Calculated properties

Hg2STe (P3m1), -0.5% biaxial strain in the (0001) plane / PET-OMat-S (machine-learned potential) / strain energy: 0.284 meV per atom / mean in-plane stress (negative in compression): -0.307 GPa
ordered InP₀.₅As₀.₅ (I-42d), +1.5% uniaxial strain along [001] / r2SCAN+D4 / strain energy: 1.059 meV per atom / uniaxial stress σ (positive in tension): 0.859 GPa
PbBrI (P3m1), +1.6% biaxial strain in the (0001) plane, other dimensions held / rev-vdW-DF2 / strain energy: 2.153 meV per atom / mean in-plane stress (negative in compression): 0.579 GPa
AlGa₂P₃ (I-4m2), +3% biaxial strain in the (001) plane / GFN1-xTB (tight binding) / strain energy: 12.05 meV per atom / mean in-plane stress (negative in compression): 2.821 GPa
brookite (titania), +2.4% biaxial strain in the (001) plane, other dimensions held / rigid-ion Morse (force field) / strain energy: 17.50 meV per atom / mean in-plane stress (negative in compression): 10.31 GPa
Zr₃N₂O₃ (Cmcm), +2.4% biaxial strain in the (001) plane / DFT (PBE) (remark: doubtful) / strain energy: 17.04 meV per atom
ordered Ge₀.₆Si₀.₄ (R3m), +3% biaxial strain in the (100) plane, other dimensions held / SevenNet-l3i5 (machine-learned potential) / strain energy: 20.11 meV per atom / mean in-plane stress (negative in compression): 4.442 GPa
CaFCl (P4/nmm), +1.5% biaxial strain in the (001) plane / r2SCAN+D3(BJ) / strain energy: 1.735 meV per atom / mean in-plane stress (negative in compression): 1.254 GPa
ScIn4GaN6 (C2/m), -2.4% biaxial strain in the (001) plane / DFT (PBEsol) / strain energy: 15.30 meV per atom / mean in-plane stress (negative in compression): -8.939 GPa
YMnBi₂ (I4/mmm), +1.5% biaxial strain in the (100) plane / MACE-MPA-0 (machine-learned potential) / strain energy: 2.743 meV per atom / mean in-plane stress (negative in compression): 1.114 GPa
ordered Sc₀.₅Al₀.₅N (P3m1), +3% biaxial strain in the (0001) plane, other dimensions held / PET-OMAD-S (machine-learned potential) / strain energy: 25.09 meV per atom / mean in-plane stress (negative in compression): 10.16 GPa
zinc tin trioxide (C2/m), +2.4% uniaxial strain along [010] / MACE-MPA-0+D3(BJ) (machine-learned potential) / strain energy: 4.279 meV per atom / uniaxial stress σ (positive in tension): 4.567 GPa
TiPdSi2 (Pmc21), +3% biaxial strain in the (001) plane, other dimensions held / PET-OMat-S (machine-learned potential) / strain energy: 26.24 meV per atom / mean in-plane stress (negative in compression): 8.749 GPa
Tl2Ba2CuO6 (I4/mmm), -1.5% biaxial strain in the (100) plane / DFT (PBE) / strain energy: 3.433 meV per atom / mean in-plane stress (negative in compression): -2.039 GPa
ZrCoH3 (Cmcm), +2.25% shear strain between [001] and [010] / MACE-MPA-0 (machine-learned potential) / strain energy: 0.877 meV per atom / tangential stress: 1.593 GPa
LiScCoH₅ (P4/nmm), +3% biaxial strain in the (001) plane, other dimensions held / PET-OMat-S (machine-learned potential) / strain energy: 6.616 meV per atom / mean in-plane stress (negative in compression): 3.985 GPa
ordered Ge₀.₅Si₀.₅O₂ (Cmmm), -1.2% uniaxial strain along [100] / SevenNet-l3i5 (machine-learned potential) / strain energy: 1.869 meV per atom / uniaxial stress σ (positive in tension): -5.756 GPa
ordered Cd₀.₅Zn₀.₅Se (P3m1), -1% uniaxial strain along [1-100] / PET-OMat-S (machine-learned potential) / strain energy: 0.399 meV per atom / uniaxial stress σ (positive in tension): -0.487 GPa
YVO3 (Imma), -2% uniaxial strain along [010] / CHGNet 0.3.0 (machine-learned potential) / strain energy: 1.484 meV per atom / uniaxial stress σ (positive in tension): -1.894 GPa
Hg2Zn2SeSTe2 (P3m1), -3% uniaxial strain along [0001] / CHGNet 0.3.0 (machine-learned potential) / strain energy: 2.653 meV per atom / uniaxial stress σ (positive in tension): -0.942 GPa
Pb₆S₅Se (P-3m1), +2.4% biaxial strain in the (0001) plane / PET-OMat-S (machine-learned potential) / strain energy: 6.396 meV per atom / mean in-plane stress (negative in compression): 1.582 GPa
HfZr3O8 (Pmm2), +1.5% biaxial strain in the (010) plane / DFT (PBE) / strain energy: 3.613 meV per atom / mean in-plane stress (negative in compression): 3.180 GPa
wurtzite indium(III) nitride, -0.5% uniaxial strain along [0001] / AM05 / strain energy: 0.234 meV per atom / uniaxial stress σ (positive in tension): -0.862 GPa
ordered Sc₀.₂₅Ga₀.₅Al₀.₂₅N (P3m1), +3.6% biaxial strain in the (0001) plane / PET-OMat-S (machine-learned potential) / strain energy: 29.89 meV per atom / mean in-plane stress (negative in compression): 10.20 GPa
Cs₂CdPbBr₆ (P4/mmm), -1.5% biaxial strain in the (100) plane / DFT (PBEsol) / strain energy: 3.350 meV per atom / mean in-plane stress (negative in compression): -0.968 GPa
ordered Sn₀.₂₅Si₀.₂₅Ge₀.₅O₂ (P-1), +0.5% biaxial strain in the (001) plane / SevenNet-0 (machine-learned potential) / strain energy: 0.551 meV per atom / mean in-plane stress (negative in compression): 1.756 GPa
ZrS2 (P21/c), +2.4% biaxial strain in the (001) plane / MACE-MPA-0+D3(BJ) (machine-learned potential) / strain energy: 10.58 meV per atom / mean in-plane stress (negative in compression): 3.588 GPa
InBi (Immm), +1% uniaxial strain along [100] / MACE-MPA-0 (machine-learned potential) / strain energy: 0.428 meV per atom / uniaxial stress σ (positive in tension): 0.437 GPa
CdTi₂SnO₆ (R3), +1.8% shear strain between [0001] and [11-20] / DFT (PBEsol) / strain energy: 0.405 meV per atom / tangential stress: 0.577 GPa
zincblende cadmium(II) telluride (F-43m), -0.5% uniaxial strain along [001] / Stillinger-Weber (force field) / strain energy: 0.087 meV per atom / uniaxial stress σ (positive in tension): -0.161 GPa
GaAlWO₆ (P-42₁m), +0.5% biaxial strain in the (001) plane / SevenNet-0+D3(BJ) (machine-learned potential) / strain energy: 0.534 meV per atom / mean in-plane stress (negative in compression): 1.643 GPa
Zr2Se3S (Cm), -0.5% biaxial strain in the (100) plane / DFT-LDA / strain energy: 0.538 meV per atom / mean in-plane stress (negative in compression): -0.766 GPa